DFT results

formula	system	functional	remark	distance from Mo to its nearest bonded F neighbour [Å]	longest Mo-F bond distance [Å]	length of the Mo-O bond to the substrate [Å]	height above the topmost non-hydrogen atom of the adsorbate-free surface [Å]
clean Y₂O₃(111) (bixbyite, space group Ia-3)	Mo atom (in F5Mo; bonded to 5 F, and to O of the surface) of reacted MoF6 (split into F5Mo (on O and Y) and F (on Y)), adsorbed at an areal density of 0.52/nm²	r2SCAN+rVV10	other products may be lower	1.83	1.94	1.78	2.1